AM05 run on La3Pd2CuIn3 in P31m, neutral Pd-on-In antisite, 27-atom cell finished: electronic density of states near the Fermi level (within about 0.4 eV) = 0.619 states/eV per atom
PBEsol run on SnSiTe3 in P-1, Sb substituting for Te (site 2 of 3), 1 in 18 (remark: doubtful) finished: substitution energy E_sub = 0.87 eV
r2SCAN+rVV10 run on HfAg2Cl6 in P-31m, free-standing 2D crystal, 2 layers finished: ionization potential = 7.05 eV
PBEsol run on AlZn2Pd6La3 in P-3m1 finished: calculated band-gap energy = 0.00 eV
rev-vdW-DF2 run on Bi4Pd3NiZr4 in Fmm2 finished: mean atomic volume = 23.7 Å3/atom
HSE06 run on NiPt3Ca2Ge4 in P-4m2 finished: electronic density of states near the Fermi level (within about 0.4 eV) = 0.372 states/eV per atom
HSE06+D3(BJ) run on MoNb2TaS8 in Pmm2, neutral S monovacancy (site 1 of 4), 24-atom cell (remark: doubtful: the average over energy may be far from the value at the Fermi level itself, and can even change the other way) finished: electronic density of states near the Fermi level (within about 0.4 eV) = 0.339 states/eV per atom
PBEsol run on InMgSr3 in C2/c, Cd substituting for In, 1 in 6 finished: lattice parameter a = 5.774 angstrom, b-axis lattice constant = 22.10 angstrom, length of lattice vector c = 5.770 angstrom, average bond length at the dopant site (8 nearest neighbors) = 3.498 angstrom, atomic volume change ΔΩ/Ω_0 = 0.084 %
MGGAC run on barite-type KBF4(100) surface, 13.0 Å film (remark: doubtful) finished: calculated band-gap energy = 8.66 eV
r2SCAN run on Al5ZnCo4(110) surface in P4/mmm, 8.0 Å film finished: mean nearest-neighbour (NN) spacing = 2.425 angstrom, slab thickness between the outermost nuclei = 6.434 angstrom, separation of the closest pair of atoms = 2.338 angstrom
r2SCAN run on NaSrVF6 in P312, neutral V interstitial, 27-atom cell finished: total magnetic moment per cell = 11 Bohr magnetons, largest atomic spin magnetic moment = 2.442 Bohr magnetons
r2SCAN run on InTi4C2P(11-20) surface in P-6m2, 6.2 Å film finished: electron work function = 3.74 eV
BEEF-vdW run on ordered AlP0.4As0.4Sb0.2(010) surface in Cm, 8.0 Å film (remark: doubtful: it includes the strain energy of another functional's geometry) finished: surface energy = 0.76 J m⁻²
SOGGA run on delafossite InAgO2, Cr substituting for Ag, 25% Cr (remark: doubtful: the moment doesn't fit the electron count, so bands are partly filled on this k-mesh) finished: total magnetic moment per cell = 4.76 Bohr magnetons, largest atomic spin magnetic moment = 3.819 Bohr magnetons
HSE06 run on Sn3Ni2, thin (0001)-oriented layer, about 11 Å thick, with Pd for the outermost Ni finished: electronic density of states near the Fermi level (within about 0.2 eV) = 0.420 states/eV per atom
PET-MAD-S 1.6 (machine-learned potential) run on RhRuSrP2 in I-4m2 finished: C44 = 11.45 GPa, Poisson's ratio from the Hill-averaged bulk and shear moduli = 0.328, polycrystalline longitudinal sound velocity = 4.728 km/s, speed of sound (shear waves, polycrystal) = 2.394 km/s, θ_D from the mean sound velocity = 300.4 K
HSE06 run on ordered In0.125Al0.875P0.25As0.75 in Pm finished: calculated widest DOS gap near the Fermi level E_F = 2.069 eV, calculated HOMO-LUMO gap = 2.069 eV
r2SCAN run on Bi2CuCs5(10-10) surface in R-3m, 9.3 Å film finished: electron work function = 1.95 eV
r2SCAN run on In3Zn2, thin (100)-oriented layer, about 11 Å thick, with Mg for the outermost In finished: calculated band-gap energy = 0.00 eV
HSE12+SOC run on MgBa2F6(10-10) surface in P-3m1, 5.0 Å film finished: CBM depth below vacuum = 0.51 eV
N12-SX run on KTl2Br3 in C2/m, Te substituting for Br (site 2 of 2), 1 in 15 finished: calculated widest DOS gap near the Fermi level E_F = 2.144 eV, calculated HOMO-LUMO gap = 1.156 eV, total magnetic moment per cell = 1 Bohr magnetons, largest atomic spin magnetic moment = 0.446 Bohr magnetons
LAK run on Pt3Ti4Ta in Cmmm finished: electronic density of states near the Fermi level (within about 0.4 eV) = 1.010 states/eV per atom
TASK run on MoAs2 in P2_1 finished: electronic density of states near the Fermi level (within about 0.4 eV) = 0.202 states/eV per atom
vdW-DF-cx run on Pd4SiP in Fddd, Ge substituting for Si, 1 in 4 finished: electronic density of states near the Fermi level (within about 0.4 eV) = 0.553 states/eV per atom